| Compound | Space group | Case | Theory | Remark | Result |
|---|---|---|---|---|---|
| YZr2N3 | I4/mmm | - | HSE | without LO-TO splitting | highest-frequency Γ mode without LO–TO splitting 518 cm⁻¹ |
| Li2AcBSe3S | Cm | - | GGA-PBEsol | - | cell volume per atom 20 A^3/atom |
| Cd2 Ga1 Li1 Te4 | I-42m, #121 | - | GGA-PBEsol | - | electron effective mass 0.12 mₑ |
| Cu5 Ni1 Pt2 | I4/mmm, #139 | -1% biaxial strain parallel to (100) | HSE | - | E(ε) − E(0) 1.949 meV/atom; ⟨σ∥⟩ (tension positive) -2.728 GPa |
| Ta4CN | C2/m | - | HISS | - | density of states N(E) averaged over approximately EF ± 0.2 eV 0.325 states/eV per atom |
| AgAlGeSe2S2 | C2 | - | r2SCAN+D3(BJ) | doubtful | harmonic average of the effective mass of holes over crystal directions 1.185 mₑ |
| In2GaN3 | P-3m1 | -1% biaxial strain in the (0001) plane | GGA-PBEsol | - | cell volume per atom 11 A^3/atom |
| Co3 Fe6 Ge2 Si1 | C2/m, #12 | - | HSE | - | cell volume per atom 13 A^3/atom |
| Bi1 In3 O16 Ta4 | P1, #1 | - | r2SCAN+D3(BJ)-ATM | - | electron effective mass 1.36 mₑ |
| YGeS | P4/nmm | - | rev-vdW-DF2 | - | cell volume per atom 21 A^3/atom |
| P2 V3 Zr1 | I4mm, #107 | - | GGA-PBEsol | - | E_f -0.9 eV/atom |
| boron monoselenide | R-3m, #166 | - | r2SCAN+D3(BJ) | doubtful: the cell may not be fully relaxed | lattice parameter c 21.09 Å; theoretical density 4.632 g/cm³ |